First-principles data

When CeLaRb$_{2}$Se$_{4}$ (No. 10) is calculated with r2SCAN+rVV10, the Ce 4f orbital occupancy per atom is 1.2, the VBM-referenced center of mass of the occupied Ce 4f partial DOS is -0.23 eV, the Se 4p orbital occupancy per atom is 4.8 and the VBM-referenced center of mass of the occupied Se 4p partial DOS is -2.53 eV.
We ran r2SCAN on Ni$_{3}$Hf$_{3}$As$_{4}$ (No. 220) and found that its As 4p orbital occupancy per atom is 3.8 and its VBM-referenced center of mass of the occupied As 4p partial DOS is -3.68 eV.
When CrLi$_{4}$Po$_{3}$O$_{12}$ (No. 3) is calculated with r2SCAN, the Cr 3d orbital occupancy per atom is 3.9, the VBM-referenced center of mass of the occupied Cr 3d partial DOS is -3.09 eV, the Po 6p orbital occupancy per atom is 1.4, the VBM-referenced center of mass of the occupied Po 6p partial DOS is -5.29 eV, the O 2p orbital occupancy per atom is 5.0 and the VBM-referenced center of mass of the occupied O 2p partial DOS is -2.91 eV.
We ran r2SCAN on MnTlSeF$_{2}$ (No. 123) and found that its Se 4p orbital occupancy per atom is 4.5, its occupied Se 4p band center relative to the Fermi level is -3.06 eV, its F 2p orbital occupancy per atom is 5.7 and its occupied F 2p band center relative to the Fermi level is -5.30 eV.
We ran r2SCAN on K2BC3N3 (Fdd2) and found that its K 3p orbital occupancy per atom is 6.0, its VBM-referenced center of mass of the occupied K 3p partial DOS is -13.92 eV, its B 2p orbital occupancy per atom is 2.7, its VBM-referenced center of mass of the occupied B 2p partial DOS is -5.33 eV, its C 2p orbital occupancy per atom is 2.3 and its VBM-referenced center of mass of the occupied C 2p partial DOS is -5.24 eV.
When C14H15BrO4S (P-1) is calculated with r2SCAN+rVV10, the S 3p orbital occupancy per atom is 2.8, the VBM-referenced center of mass of the occupied S 3p partial DOS is -4.96 eV, the Br 4p orbital occupancy per atom is 5.0 and the VBM-referenced center of mass of the occupied Br 4p partial DOS is -2.40 eV.
When PtPdCoV (No. 119) is calculated with r2SCAN, the Pt 5d orbital occupancy per atom is 9.0 and the occupied Pt 5d band center relative to the Fermi level is -3.87 eV.
When Ba2Pd4GaAs3 (P-4m2) is calculated with r2SCAN, the Ga 4p orbital occupancy per atom is 2.0, the As 4s orbital occupancy per atom is 1.7, the occupied As 4s band center relative to the Fermi level is -11.09 eV, the As 4p orbital occupancy per atom is 3.9 and the occupied As 4p band center relative to the Fermi level is -3.26 eV.
When AlGa$_{4}$Cu$_{3}$La$_{2}$ (No. 115) is calculated with r2SCAN, the Ga 4s orbital occupancy per atom is 1.2, the occupied Ga 4s band center relative to the Fermi level is -6.40 eV, the Ga 4p orbital occupancy per atom is 2.4, the occupied Ga 4p band center relative to the Fermi level is -2.61 eV, the Al 3p orbital occupancy per atom is 2.2 and the occupied Al 3p band center relative to the Fermi level is -3.48 eV.
When Ca$_{5}$Si$_{2}$Te$_{2}$ (No. 64) is calculated with r2SCAN+rVV10, the Si 3p orbital occupancy per atom is 4.1, the VBM-referenced center of mass of the occupied Si 3p partial DOS is -1.22 eV, the Te 5s orbital occupancy per atom is 1.8, the VBM-referenced center of mass of the occupied Te 5s partial DOS is -11.28 eV, the Te 5p orbital occupancy per atom is 5.3 and the VBM-referenced center of mass of the occupied Te 5p partial DOS is -2.90 eV.
When OsCs$_{2}$O$_{3}$ (No. 194) is calculated with r2SCAN+rVV10, the Cs 5p orbital occupancy per atom is 5.9, the VBM-referenced center of mass of the occupied Cs 5p partial DOS is -8.79 eV, the Os 5d orbital occupancy per atom is 5.7, the VBM-referenced center of mass of the occupied Os 5d partial DOS is -3.77 eV, the O 2p orbital occupancy per atom is 4.9 and the VBM-referenced center of mass of the occupied O 2p partial DOS is -4.30 eV.
We ran r2SCAN on YNiSiC (P4/nmm) and found that its Y 4d orbital occupancy per atom is 1.9, its Ni 3d orbital occupancy per atom is 8.9, its occupied Ni 3d band center relative to the Fermi level is -2.40 eV, its Si 3p orbital occupancy per atom is 2.8, its C 2p orbital occupancy per atom is 3.4 and its occupied C 2p band center relative to the Fermi level is -2.49 eV.
We ran r2SCAN on AlZnMn$_{2}$ (No. 123) and found that its Mn 3d orbital occupancy per atom is 5.8, its occupied Mn 3d band center relative to the Fermi level is -2.83 eV, its Zn 3d orbital occupancy per atom is 9.9, its occupied Zn 3d band center relative to the Fermi level is -7.64 eV, its Al 3p orbital occupancy per atom is 3.0 and its occupied Al 3p band center relative to the Fermi level is -3.52 eV.
We ran r2SCAN on Ba2RuNbO6 (Fm-3m) and found that its O 2p orbital occupancy per atom is 5.0 and its occupied O 2p band center relative to the Fermi level is -4.37 eV.
We ran r2SCAN+rVV10 on SnLa$_{4}$Sb$_{2}$Te (No. 119) and found that its Sn 5p orbital occupancy per atom is 3.0, its occupied Sn 5p band center relative to the Fermi level is -0.94 eV, its Sb 5s orbital occupancy per atom is 1.5, its occupied Sb 5s band center relative to the Fermi level is -8.72 eV, its Sb 5p orbital occupancy per atom is 3.7 and its occupied Sb 5p band center relative to the Fermi level is -1.90 eV.
When Au$_{3}$SrGe$_{3}$ (No. 11) is calculated with r2SCAN, the Au 5d orbital occupancy per atom is 9.6, the occupied Au 5d band center relative to the Fermi level is -4.98 eV, the Ge 4s orbital occupancy per atom is 1.7, the occupied Ge 4s band center relative to the Fermi level is -8.26 eV, the Ge 4p orbital occupancy per atom is 2.9 and the occupied Ge 4p band center relative to the Fermi level is -3.06 eV.